## sapphire (aluminium oxide), nearest-neighbor C$_{\mathrm{O}}$–Cu$_{\mathrm{i}}$ pair, charge +1, spin 1, about C1 symmetry, nucleus: Al with 5 O at 1.84 to 2.10 Å and 1 C at 1.97 Å, 1.97 Å from the atom with the most spin
PBEsol on HSE06 geometries results
remark: the isotropic part lacks core polarization
isotropic ²⁷Al hyperfine coupling a: 13.8 MHz
axial ²⁷Al hyperfine coupling b (A∥ = a + 2b): 3.10 MHz

## wurtzite aluminium nitride, Sb$_{\mathrm{N}}$ defect, charge -1, spin 1/2, about Cs symmetry, nucleus: Al with 4 N at 1.86 to 1.90 Å, 4.92 Å from the atom with the most spin, mean of 2 alike
DD-PBE0 on HSE06 geometries results
remark: the isotropic part lacks core polarization
isotropic ²⁷Al hyperfine coupling a: 41.3 MHz
axial ²⁷Al hyperfine coupling b (A∥ = a + 2b): 1.56 MHz